Calculated properties

| crystal | space group | system | functional | remark | E_ads per N atom (vs. ½ N2, negative = exothermic, ZPE excluded) [eV] |
|---|---|---|---|---|---|
| cubic copper | Fm-3m | freestanding 3.1-nm-thick (111)-oriented thin film, 15-atomic-layer slab, ordered N adsorption on the top side at a coverage of 9 × 10¹⁴ atoms/cm² | PBEsol on rescaled r2SCAN geometries | not checked against measurements | 1.74 |